Calculated properties

Compound & Case & Theory & Remark & Result \\
\hline
Ag_3 on clean TiN(100) & most favorable adsorption geometry found, cluster unreacted with the surface & GGA-PBEsol & the same calculation in r2SCAN+rVV10 missed its lab check & −E$_{form}$ per atom of the adsorbed cluster, relative to isolated adatoms (positive = stable) 0.44 eV; binding energy of one atom to the rest of the adsorbed cluster, relative to an isolated adatom (positive if bound) 0.87 eV; E$_{form}$ per atom (vs. bulk metal) 1.19 eV; cohesive energy per atom of the adsorbed cluster, including its bonding to the surface, vs. free atoms (positive = bound) 1.90 eV \\
iridium cluster containing 2 atoms, supported on copper(100) & most favorable adsorption geometry found, cluster unreacted with the surface & GGA-PBEsol & the same calculation in r2SCAN+rVV10 missed its lab check & −E$_{form}$ per atom of the adsorbed cluster, relative to isolated adatoms (positive = stable) 0.52 eV; binding energy of one atom to the rest of the adsorbed cluster, relative to an isolated adatom (positive if bound) 1.05 eV; E$_{form}$ per atom (vs. bulk metal) 2.11 eV; cohesive energy per atom of the adsorbed cluster, including its bonding to the surface, vs. free atoms (positive = bound) 6.27 eV \\
Bi_4/ML-MoS$_2$ (ML = monolayer) & most favorable adsorption geometry found, cluster unreacted with the surface & rev-vdW-DF2 & the same calculation in r2SCAN+rVV10 missed its lab check & −E$_{form}$ per atom of the adsorbed cluster, relative to isolated adatoms (positive = stable) 2.01 eV; binding energy of one atom to the rest of the adsorbed cluster, relative to an isolated adatom (positive if bound) 3.24 eV; cohesive energy per atom of the adsorbed cluster, including its bonding to the surface, vs. free atoms (positive = bound) 2.42 eV; ΔE of fission into supported clusters of size 2 and 2 2.90 eV \\
5-atom Ru cluster on the bare (001) surface of tetragonal, β-Mo$_2$N-type W$_2$N & most favorable adsorption geometry found, cluster unreacted with the surface & r2SCAN+rVV10 & this method missed its lab check; a larger cell may hold a lower, longer shape; rests on an intact structure that is metastable against reacting with the surface; the slab's magnetism may be an artefact; the surface is metastable, as it has a lower form & −E$_{form}$ per atom of the adsorbed cluster, relative to isolated adatoms (positive = stable) 0.31 eV; binding energy of one atom to the rest of the adsorbed cluster, relative to an isolated adatom (positive if bound) 0.81 eV; E$_{form}$ per atom (vs. bulk metal) 0.74 eV; cohesive energy per atom of the adsorbed cluster, including its bonding to the surface, vs. free atoms (positive = bound) 5.93 eV; ΔE of fission into supported clusters of size 3 and 2 1.49 eV \\
a 5-atom Ni cluster on Si(111), with one CH3 on each top Si atom & lowest form found, unreacted with the surface & GGA-PBEsol & the same calculation in r2SCAN+rVV10 missed its lab check; an atom lies within the surface; may include a change of the surface itself; a larger cell may hold a lower, longer shape; the flat form isn't level & −E$_{form}$ per atom of the adsorbed cluster, relative to isolated adatoms (positive = stable) 0.02 eV; binding energy of one atom to the rest of the adsorbed cluster, relative to an isolated adatom (positive if bound) 0.53 eV \\
a 4-atom Ru cluster on bare monoclinic HfO2(-111) & lowest form found, unreacted with the surface & HSE06+D3(BJ)//r2SCAN+rVV10 & the same calculation in r2SCAN+rVV10 missed its lab check; rests on an intact structure that is metastable against reacting with the surface; the program warned about an electronic state & −E$_{form}$ per atom of the adsorbed cluster, relative to isolated adatoms (positive = stable) 1.29 eV \\
Cu_4 cluster on H-terminated 4H-SiC(0001) (one H per top-layer Si atom) & most favorable adsorption geometry found, cluster unreacted with the surface & GGA-PBEsol & the same calculation in r2SCAN+rVV10 missed its lab check; rests on an intact structure that is metastable against reacting with the surface & −E$_{form}$ per atom of the adsorbed cluster, relative to isolated adatoms (positive = stable) 1.19 eV; binding energy of one atom to the rest of the adsorbed cluster, relative to an isolated adatom (positive if bound) 1.83 eV; E$_{form}$ per atom (vs. bulk metal) 1.87 eV; cohesive energy per atom of the adsorbed cluster, including its bonding to the surface, vs. free atoms (positive = bound) 2.21 eV; ΔE of fission into supported clusters of size 2 and 2 1.75 eV \\
supported Al cluster of 2 atoms on α-SiO$_2$(101) (cristobalite) with 4.9 single SiOH/nm² & most favorable adsorption geometry found, cluster unreacted with the surface & GGA-PBEsol & the same calculation in r2SCAN+rVV10 missed its lab check & −E$_{form}$ per atom of the adsorbed cluster, relative to isolated adatoms (positive = stable) 0.46 eV; binding energy of one atom to the rest of the adsorbed cluster, relative to an isolated adatom (positive if bound) 0.93 eV; E$_{form}$ per atom (vs. bulk metal) 2.55 eV; cohesive energy per atom of the adsorbed cluster, including its bonding to the surface, vs. free atoms (positive = bound) 1.26 eV \\